Simulation summary

Task: estimate the r2SCAN+rVV10 with HSE06 band edges result for Nb at the In position (Nb$_{In}$) in cubic InP in F-43m, No. 216 (remark: less sure for a partly filled d or f shell).
Answer: (+/2+) charge transition level above the VBM 0.33 eV, (+/2+) charge transition level below the CBM 1.09 eV, (0/+) charge transition level above the VBM 0.66 eV and (0/+) charge transition level below the CBM 0.76 eV

Q: What does HSE06 hybrid DFT give for Co at the B position (Co$_{B}$) in cubic BAs in F-43m, No. 216 (remark: less sure for a partly filled d or f shell; a charge may not be stable; this method missed its lab check)?
A: The (0/+) charge transition level above the VBM is 0.02 eV and the (0/+) charge transition level below the CBM is 1.80 eV.

Q: What does r2SCAN+rVV10 + SOC give for freestanding monolayer h-BN with CH$_{3}$ at the N site (remark: one charge is never the lowest in HSE06 (negative U); such values missed their lab check)?
A: The (+/2+) charge transition level above the VBM is -1.49 eV, the Fermi-level position of the +2/+1 charge-state transition, with the vacuum level as zero is -7.53 eV, the (2-/-) charge transition level above the VBM is 4.75 eV and the Fermi-level position of the -1/-2 charge-state transition, with the vacuum level as zero is -1.29 eV.

Q: What does HSE06 hybrid DFT give for Ge at the Sb position (Ge$_{Sb}$) in antimonselite (Sb$_{2}$Se$_{3}$) (on the 4c site with 6 Se neighbours at a mean 2.95 Å) (remark: not checked against measurements)?
A: The (-/3+) charge transition level above the VBM is 0.48 eV and the (-/3+) charge transition level below the CBM is 0.98 eV.

Q: What does r2SCAN meta-GGA give for the Ti-H pair (Ti$_{Hf}$–H$_{i}$) in monoclinic ordered Hf$_{0.5}$Zr$_{0.5}$O$_{2}$ in Pc, No. 7 (an ordered alloy, in its lowest form at each charge) (remark: not checked against measurements)?
A: The (0/+) charge transition level above the VBM is 2.94 eV, the pressure coefficient of ε(+1/0) − E$_{V}$ is 18 meV/GPa and the pressure coefficient of E$_{C}$ − ε(+1/0) is -5 meV/GPa.

Task: estimate the DD-r2SCAN result for Pt at the Mg position (Pt$_{Mg}$) in B1 MgO (in its lowest form at each charge) (remark: not checked against measurements).
Answer: (+/2+) charge transition level above the VBM 3.66 eV, pressure coefficient of ε(+2/+1) − E$_{V}$ 3 meV/GPa and pressure coefficient of E$_{C}$ − ε(+2/+1) 62 meV/GPa

Task: estimate the G0W0@r2SCAN + r2SCAN relaxation energies result for interstitial C in ZrO2 in Pca21 (remark: a lower state may be missing; the host's gap may be too narrow; not converged with the cell's size; not checked against measurements).
Answer: (2+/4+) charge transition level above the VBM 2.67 eV, (0/2+) charge transition level above the VBM 3.33 eV, (-/0) charge transition level above the VBM 3.51 eV and (2-/-) charge transition level above the VBM 3.72 eV

Q: What does r2SCAN with HSE06 band edges give for Ge at the Te position (Ge$_{Te}$) in alpha-TeO$_{2}$ (remark: the host's gap may be too narrow)?
A: The (2-/0) charge transition level above the VBM is 2.60 eV and the (2-/0) charge transition level below the CBM is 1.57 eV.

Task: estimate the HSE06 hybrid DFT result for the vacancy-vacancy pair (V$_{Ge}$–V$_{O}$) in tetragonal GeO$_{2}$ (in its lowest form at each charge) (remark: not checked against measurements).
Answer: (2-/-) charge transition level above the VBM 1.56 eV, pressure coefficient of ε(-1/-2) − E$_{V}$ 7 meV/GPa and pressure coefficient of E$_{C}$ − ε(-1/-2) 46 meV/GPa

Q: What does HSE06 hybrid DFT give for interstitial Ru in rhombohedral YOF in R-3m (remark: a lower state may be missing; less sure for a partly filled d or f shell; a charge may not be stable; an unsure finite-size correction; the carriers may be the host's own; the host's gap may be too narrow; this method missed its lab check)?
A: The (4+/5+) charge transition level above the VBM is 0.19 eV and the (4+/5+) charge transition level below the CBM is 6.44 eV.

Task: estimate the HSE06 hybrid DFT result for a Co interstitial defect (Co$_{i}$) in rhombohedral MoS$_{2}$ (remark: a lower state may be missing; less sure for a partly filled d or f shell; this method missed its lab check).
Answer: (0/+) charge transition level above the VBM 1.29 eV and (0/+) charge transition level below the CBM 0.04 eV

Q: What does HSE06 hybrid DFT give for Ti on Si's site in HfSiO4 in I41/amd (remark: less sure for a partly filled d or f shell; the host's gap may be too narrow; this method missed its lab check)?
A: The (-/0) charge transition level above the VBM is 5.59 eV and the (-/0) charge transition level below the CBM is 1.63 eV.

Q: What does HSE06 hybrid DFT give for Y at the Hf position (Y$_{Hf}$) in polar orthorhombic HfO$_{2}$ in Pca2$_{1}$, No. 29 (net spin 2 μB at charge +1 and 1 μB at charge 0) (remark: the same atoms are lower as another defect; the host itself traps this carrier about as well)?
A: The (0/+) charge transition level above the VBM is 0.46 eV and the (0/+) charge transition level below the CBM is 5.63 eV.

Q: What does HSE06 hybrid DFT give for Sn on W's site in 2H-WS2 in P63/mmc?
A: The (2-/-) charge transition level above the VBM is 1.07 eV and the (2-/-) charge transition level below the CBM is 0.52 eV.

Q: What does HSE06 hybrid DFT give for Ag substitutional at the Sn site of freestanding single-layer 1T-SnS$_{2}$ (remark: such values missed their lab check)?
A: The (-/0) charge transition level above the VBM is 1.38 eV, the (-/0) charge transition level below the CBM is 1.14 eV, the Fermi-level position of the 0/-1 charge-state transition, with the vacuum level as zero is -6.06 eV, the (2-/-) charge transition level above the VBM is 2.61 eV, the (2-/-) charge transition level below the CBM is -0.09 eV and the Fermi-level position of the -1/-2 charge-state transition, with the vacuum level as zero is -4.83 eV.

Task: estimate the DD-r2SCAN result for Ti at the La position (Ti$_{La}$) in A-La$_{2}$O$_{3}$ (in its lowest form at each charge) (remark: not checked against measurements).
Answer: (+/2+) charge transition level above the VBM 1.10 eV, pressure coefficient of ε(+2/+1) − E$_{V}$ -15 meV/GPa and pressure coefficient of E$_{C}$ − ε(+2/+1) 18 meV/GPa

Task: estimate the DD-RSH-CAM result for interstitial N in 2H-WSe2 in P63/mmc (remark: not converged with the cell's size; a lower state may be missing; this method missed its lab check).
Answer: (0/+) charge transition level above the VBM 0.16 eV and (0/+) charge transition level below the CBM 1.35 eV

Q: What does HSE06 hybrid DFT give for Na on Al's site in GaAl7N8 in Cm (an ordered alloy, on the 2a site with 4 N neighbours at a mean 1.90 Å) (remark: a lower state may be missing; the host's gap may be too narrow)?
A: The (2-/-) charge transition level above the VBM is 1.82 eV and the (2-/-) charge transition level below the CBM is 3.41 eV.

Task: estimate the HSE06 hybrid DFT result for Sn substitutional at the Se site of freestanding single-layer 1T-PtSe$_{2}$ (remark: such values missed their lab check).
Answer: (0/+) charge transition level above the VBM 0.28 eV, (0/+) charge transition level below the CBM 1.70 eV, Fermi-level position of the +1/0 charge-state transition, with the vacuum level as zero -5.85 eV, (-/0) charge transition level above the VBM 1.15 eV, (-/0) charge transition level below the CBM 0.83 eV and Fermi-level position of the 0/-1 charge-state transition, with the vacuum level as zero -4.99 eV

Task: estimate the dielectric-dependent range-separated hybrid r2SCAN result for a missing Sn atom in free-standing puckered monolayer SnS (remark: one charge is never the lowest in HSE06 (negative U); an unsure charge correction; such values missed their lab check).
Answer: (+/2+) charge transition level above the VBM 0.53 eV, (+/2+) charge transition level below the CBM 2.56 eV and Fermi-level position of the +2/+1 charge-state transition, with the vacuum level as zero -5.15 eV

Task: estimate the r2SCAN+rVV10 + SOC result for Cu substitutional at the Hf site of freestanding single-layer 1T-HfS$_{2}$ (remark: an unsure charge correction; such values missed their lab check).
Answer: (+/2+) charge transition level above the VBM -0.57 eV, (+/2+) charge transition level below the CBM 2.13 eV and Fermi-level position of the +2/+1 charge-state transition, with the vacuum level as zero -7.21 eV

Task: estimate the HSE06 on r2SCAN geometries result for an extra Sn atom in amorphous Si3N4 (mean over cells' lowest sites) (remark: not checked against measurements; a learned potential made the glass; the guest binds to a flaw of the glass in some cells; charge or spin leaves the guest in some cells; an electronic state is unsure; this method may prefer other sites; a charge between them is left out, as it didn't stay on the guest).
Answer: (2+/4+) charge transition level above the VBM 0.12 eV

Q: What does dielectric-dependent range-separated hybrid r2SCAN give for substitutional defect N_Mo in an unsupported MoSi$_{2}$N$_{4}$ sheet one monolayer thick (remark: such values missed their lab check)?
A: The (2-/-) charge transition level above the VBM is 2.68 eV, the (2-/-) charge transition level below the CBM is 0.17 eV and the Fermi-level position of the -1/-2 charge-state transition, with the vacuum level as zero is -3.35 eV.

Q: What does r2SCAN meta-GGA give for substitutional Be (Be$_{C}$) in cubic diamond (C) (net spin 3 μB at charge +1 and 2 μB at charge 0) (remark: the spin is unsure; one charge would lose its carrier to a band; this method missed its lab check)?
A: The (0/+) charge transition level above the VBM is -0.14 eV and the (0/+) charge transition level below the CBM is 4.49 eV.

Task: estimate the r2SCAN meta-GGA result for copper interstitial in hydrogenated SiCN glass, 39 at.% hydrogen (mean over cells' lowest sites) (remark: not checked against measurements; the glass is a bond-switching model).
Answer: (-/+) charge transition level above the VBM 1.86 eV

Task: estimate the G0W0@r2SCAN + r2SCAN relaxation energies result for Zn at the Nb position (Zn$_{Nb}$) in ferroelectric LiNbO$_{3}$ (remark: the carriers may be the host's own; a charge may not be stable; the host's gap is unsure; the carriers probably lie mostly on the host's atoms; a doubtful quasiparticle; not converged with the cell's size; not checked against measurements).
Answer: (2+/3+) charge transition level above the VBM 0.38 eV

Task: estimate the HSE06 hybrid DFT result for N on Sb's site in free-standing monolayer antimonene (buckled honeycomb) (remark: such values missed their lab check).
Answer: (0/+) charge transition level above the VBM -0.48 eV, (0/+) charge transition level below the CBM 2.28 eV and Fermi-level position of the +1/0 charge-state transition, with the vacuum level as zero -5.72 eV

Task: estimate the DD-RSH-CAM result for a Si interstitial defect (Si$_{i}$) in orthorhombic GeAsSe in Pnna, No. 52 (remark: a lower state may be missing; this method missed its lab check).
Answer: (+/2+) charge transition level above the VBM 0.82 eV and (+/2+) charge transition level below the CBM 1.66 eV

Task: estimate the HSE06 hybrid DFT result for Sr at the Si position (Sr$_{Si}$) in 4H-SiC in P6$_{3}$mc, No. 186 (on the 2a site with 4 C neighbours at a mean 1.88 Å) (remark: the host's gap may be too narrow).
Answer: (2-/-) charge transition level above the VBM 1.78 eV and (2-/-) charge transition level below the CBM 1.36 eV

Task: estimate the G0W0@r2SCAN + r2SCAN relaxation energies result for P at the Al position (P$_{Al}$) in 2H-AlN (remark: the host's gap may be too narrow; not converged with the cell's size; not checked against measurements).
Answer: (2-/0) charge transition level above the VBM 5.14 eV

Task: estimate the G0W0@r2SCAN + r2SCAN relaxation energies result for Ti on Ga's site in zinc-blende GaP in F-43m (remark: less sure for a partly filled d or f shell; not converged with the cell's size; not checked against measurements).
Answer: (0/+) charge transition level above the VBM 1.02 eV
When GaP (F-43m) is measured, the defect level above the valence band is 1 eV (for Ti, donor, substitutional, DLTS and DLOS).

Task: estimate the HSEsol result for the vacancy-vacancy pair (V$_{Al}$–V$_{O}$) in α-Al$_{2}$O$_{3}$ in R-3c, No. 167 (in its lowest form at each charge) (remark: not checked against measurements).
Answer: (0/+) charge transition level above the VBM 1.19 eV, pressure coefficient of ε(+1/0) − E$_{V}$ -4 meV/GPa and pressure coefficient of E$_{C}$ − ε(+1/0) 54 meV/GPa